First-principles data

PBEsol+SOC gives ScZn5 (F-43m) (in the ScCu5 lattice) a DOS near EF (about ±0.2 eV) of 0.370 states/eV per atom.
DFT (PBEsol) gives rock-salt ScP (Fm-3m) a DOS near EF (about ±0.2 eV) of 0.133 states/eV per atom.